First-principles data

## monoclinic Fe$_{3}$Ni$_{2}$ (space group C2/m)
EAM (force field) results
mean atomic volume: 11 Å³/atom

## BrHfN, S at the Br position in a sheet, 1-in-8 replacement
PBEsol results
lattice parameter a: 3.577 Å
out-of-plane distance between the outermost atoms: 6.520 Å
mean dopant-site bond length (CN = 6): 2.814 Å
relative change in area per atom: -0.404 %

## monoclinic PS$_{3}$Zn (space group C2/m), neutral antisite Zn on the P sublattice, 30-atom supercell
PBE+D3(BJ) results
average outward breathing displacement of the defect's nearest neighbours: 0.283 Å
largest displacement of a host atom: 0.512 Å

## rhombohedral ordered LiCl$_{0.5}$I$_{0.5}$(11-20) surface (space group R-3m), film 10.0 angstroms in thickness
RPBE results
VBM depth below vacuum: 5.5 eV